HSEsol predicts that tetragonal ZrAu4 in I4/mmm, no. 139 has a theoretical Eg of 0.00 eV.